Simulation summary

r2SCAN + T-matrix and Boltzmann transport gives the point defect Ag_i in elemental silicon (Si) (charge +1, no free-carrier scattering, 1e20 defects/cm³) (remark: this method missed its lab check on dopants that give free carriers) a relative decrease in lattice thermal conductivity κ_L at room temperature of 61 % and an additional thermal resistivity at room temperature of 9.6 m K/kW. HSE06 (partly with r2SCAN force constants) + T-matrix and Boltzmann transport predicts that the point defect S_C in 3C-carborundum (space group F-43m) (charge +2, no free-carrier scattering, 1e20 defects/cm³) (remark: the same calculation in r2SCAN missed its lab check on dopants that give free carriers; the defect's scattering is probably a little low; may not be converged in the phonon mesh) has a relative decrease in lattice thermal conductivity κ_L at room temperature of 39 % and an additional thermal resistivity at room temperature of 1.2 m K/kW. HSE06 (partly with r2SCAN force constants) + T-matrix and Boltzmann transport predicts that the point defect F_i in cubic boron monoarsenide (charge -1, no free-carrier scattering, 1e20 defects/cm³) (remark: the same calculation in r2SCAN missed its lab check on dopants that give free carriers) has a relative decrease in lattice thermal conductivity κ_L at room temperature of 81 % and an additional thermal resistivity at room temperature of 2.6 m K/kW. r2SCAN + T-matrix and Boltzmann transport gives the point defect Se_O in bixbyite diindium trioxide (space group Ia-3) (neutral, 1e20 defects/cm³) (remark: this method missed its lab check) a relative decrease in lattice thermal conductivity κ_L at room temperature of 21 % and an additional thermal resistivity at room temperature of 19 m K/kW. HSE06 (partly with r2SCAN force constants) + T-matrix and Boltzmann transport predicts that S on C's site in C (space group Fd-3m) (charge +1, 1 unpaired electron, no free-carrier scattering, 1e20 defects/cm³) (remark: the same calculation in r2SCAN missed its lab check on dopants that give free carriers; leaves out scattering by the defect's spin or reorientation; from a small supercell, whose images affect the defect strongly; the force constants are rough) has a relative decrease in lattice thermal conductivity κ_L at room temperature of 75 % and an additional thermal resistivity at room temperature of 1.1 m K/kW. HSE06 (partly with r2SCAN force constants) + T-matrix and Boltzmann transport predicts that the point defect Sr_Ga in gallium mononitride (GaN) (charge -1, no free-carrier scattering, 1e20 defects/cm³, averaged over directions) (remark: the same calculation in r2SCAN missed its lab check on dopants that give free carriers; the defect's scattering is probably a little low; from a small supercell, whose images affect the defect strongly) has a relative decrease in lattice thermal conductivity κ_L at room temperature of 58 % and an additional thermal resistivity at room temperature of 5.7 m K/kW. HSE06 (partly with r2SCAN force constants) + T-matrix and Boltzmann transport predicts that Zr on Ga's site in ZnInGaO4 (space group R3m) (ordered model, charge +1, no free-carrier scattering, 1e20 defects/cm³, averaged over directions) (remark: the same calculation in r2SCAN missed its lab check on dopants that give free carriers; the defect's scattering is probably a little low; the real, disordered material conducts heat much less well; probably a little high, from the phonon mesh) has a relative decrease in lattice thermal conductivity κ_L at room temperature of 5.0 % and an additional thermal resistivity at room temperature of 2.1 m K/kW. PBEsol (partly with r2SCAN force constants) + T-matrix and Boltzmann transport gives the point defect Ga_Al in aluminium nitride (AlN) (neutral, 1e20 defects/cm³, averaged over directions) (remark: the same calculation in r2SCAN missed its lab check) a relative decrease in lattice thermal conductivity κ_L at room temperature of 46 % and an additional thermal resistivity at room temperature of 2.7 m K/kW.